First-principles data

compound	space group	case	observed	functional	remark	result
rhombohedral cesium hexachloroniobate(V)	#148	at p = 2 GPa	-	HSE06	-	lattice constant c 8.731 Å; density 3.324 g/cm³; mean distance to the nearest neighbour 2.497 Å; shortest distance from Nb to its first shell of neighbours 2.346 Å; longest distance from Nb to its first shell of neighbours 2.346 Å
tetragonal Hf₂Ir	#139	-	-	r²SCAN	doubtful: two programs disagree under PBEsol	lattice constant c 10.62 Å
FeCu2Ga4	I4/mmm	-2% biaxial strain in the (100) plane	-	r²SCAN	-	lattice constant c 11.72 Å; density 8.126 g/cm³; mean distance to the nearest neighbour 2.416 Å; shortest distance from Ga to its first shell of neighbours 2.377 Å; longest distance from Ga to its first shell of neighbours 2.839 Å; strain normal to the (100) plane 1.359 %
orthorhombic HfIrPtNi	#47	-	-	r²SCAN	doubtful: the cells may be in different spin or electronic states, so their differences needn't come from the stated change	lattice constant c 4.006 Å
Al5P2Sb3	R3m	-	-	r²SCAN	doubtful: two programs disagree under PBEsol	lattice constant c 51.25 Å
AgCdVSO3	P1	-	-	PBEsol	doubtful	lattice constant c 5.370 Å
monoclinic K₂SnPbF₆	#6	-	-	r²SCAN	doubtful: two programs disagree under PBEsol	lattice constant c 7.796 Å
tetragonal silver indium telluride	#122	-0.8% isotropic strain within the (100) plane	unstrained AgInTe2 (chalcopyrite, I-42d): a = 6.42, c = 12.59 Å (298 K), density 6.12 g/cm³ (X-ray)	HSE06	-	lattice constant c 12.72 Å; density 5.832 g/cm³; mean distance to the nearest neighbour 2.806 Å; shortest distance from In to its first shell of neighbours 2.807 Å; longest distance from In to its first shell of neighbours 2.808 Å; strain normal to the (100) plane 1.032 %
trigonal InMnGaF₆	#149	+1.5% isotropic strain within the (0001) plane	-	HSE06	doubtful: two programs disagree under PBEsol	lattice constant c 5.862 Å; mean distance to the nearest neighbour 2.040 Å; shortest distance from F to its first shell of neighbours 1.912 Å
tetragonal Ga₄BAs₅	#119	-1% uniaxial deformation along [100]	-	HSE06	-	lattice constant c 28.03 Å; density 5.312 g/cm³; mean distance to the nearest neighbour 2.360 Å; shortest distance from B to its first shell of neighbours 2.216 Å; longest distance from B to its first shell of neighbours 2.232 Å; mean transverse strain 0.203 %
rhombohedral CaBi₂SnO₆	#146	+1% uniaxial deformation along [112̄0]	-	r²SCAN	-	lattice constant c 14.87 Å; density 7.443 g/cm³; mean distance to the nearest neighbour 2.115 Å; shortest distance from Bi to its first shell of neighbours 2.169 Å; longest distance from Bi to its first shell of neighbours 2.816 Å; mean transverse strain 0.152 %
tetragonal Cs₂K₂OCl₂	#139	-	-	HSE06	doubtful: two programs disagree under PBEsol	lattice constant c 17.53 Å